Within HSE06, MnPd2Al4 in R-3m (AFM, alternating (10-10) planes) is found to have a calculated energy gap of 0.00 eV. Within PBEsol, WNbCN in P4/mmm is found to have a calculated energy gap of 0.00 eV. Within HSE06+D3, SiCl3 in R-3 (biaxially strained by -2.4% in the (0001) plane, cell otherwise fixed) is found to have a calculated energy gap of 6.38 eV. FeCl2F6 in R-3 was studied in LDA, where its calculated energy gap equals 0.00 eV. Within r2SCAN, RuNi5Cu4 in P4/mmm is found to have a calculated energy gap of 0.00 eV. CuGaSi2O6 in R3 (biaxially strained by +2% in the (0001) plane, cell otherwise fixed) was studied in TASK, where its calculated energy gap equals 1.01 eV. Within HSE06, Mg2RhAl3 in R-3m (under an applied pressure of 20 GPa) is found to have a calculated energy gap of 0.00 eV. Within revM11, Pb2CaB6O12 in R-3 (-2.25% biaxial strain in the (0001) plane, other dimensions held) is found to have a calculated energy gap of 10.60 eV. Within r2SCAN, Na3SbF6 in R3 is found to have a calculated energy gap of 4.70 eV. Within optB86b-vdW, CI2Se4 in Pna2_1 is found to have a calculated energy gap of 1.42 eV. Pb2HgTe2Cl2 in C2/m was studied in HSE06 (remark: doubtful: it relaxed to a cell whose proportions differ from the given one's by over 8%), where its calculated energy gap equals 2.03 eV. Within PBEsol, Ti3VAl2N2 in P-3m1 (P-3m1 ordered phase, 0% dissimilar pairs) is found to have a calculated energy gap of 0.00 eV. Within sX-LDA, C4H5N3O2 in P1 (under an applied pressure of 8 GPa) is found to have a calculated energy gap of 2.31 eV. Within r2SCAN, La2AgAs2O in C2/m (in the La2AgP2O lattice) is found to have a calculated energy gap of 0.38 eV. WC-type tantalum nitride ([1-100]–[11-20] shear strain: +4.5%) was studied in HSE06, where its calculated energy gap equals 0.00 eV. When unstrained TaN (ε, hexagonal, P-62m) is measured, the band gap is 0 eV (a metal, no gap). HgSe in P3221 was studied in DD-r2SCANH, where its calculated energy gap equals 2.12 eV. In the lab, HgSe (F-43m) shows a band gap of 0.0 eV (zero-gap material).